Compound	System	Functional	Remark	Quadrupole coupling C_Q of ¹⁷O [MHz]
amorphous InGaZnO4	O atom (bonded to 1 In and 2 Ga; to 1 In, 2 Ga and 1 Zn without the defect; 2.49 Å from the defect) at an O vacancy holding one H (charge +1; as H on metal; the missing O was bonded to 2 In, 1 Ga and 1 Zn; nearest metals Ga at 1.7 Å, In at 2.4 Å, Zn at 2.6 Å, In at 2.8 Å and Zn at 3.2 Å)	HSE06 on r2SCAN geometries	such values missed their lab check; a learned potential made the glass	5.39